DFT results

Formula, Space group, Case, Functional, Remark, a_iso(¹¹B) [MHz], ¹¹B anisotropic hyperfine constant b (A∥ = a + 2b) [MHz], Boron-11 quadrupole coupling constant (QCC) [MHz], Voronoi atomic spin population ρ [electrons]
h-BN, P63/mmc, "O on N's site next to Si on B's site, at the measured lattice, charge -1, spin 1/2, about C1 symmetry, nucleus: B with 3 N at 1.42 to 1.46 Å, 2.58 Å from the atom with the most spin", DD-PBE0 on HSE06 geometries, this charge is never the stable one, 7.19, 0.71, 3.73, 0.008